{"compound": "Mg2Pd", "space_group": "I41/amd", "system": "neutral Mg vacancy (VMg) (14-fold site), Mg-rich environment, 48 atoms per supercell", "method": "MS-PBEl", "remark": "doubtful: it includes the strain energy of another functional's geometry", "E_form [eV]": 1.80}